First-principles data

At the DFT (PBEsol) level, Cr4NbTa11 in Pm-3m, no. 221 (-2% uniaxial strain along [111]) shows a density of states within about 0.4 eV of the Fermi energy of 1.191 states/eV per atom, a ΔE vs. the undeformed cell of 2.068 meV/atom and a uniaxial stress σ (positive in tension) of -2.526 GPa.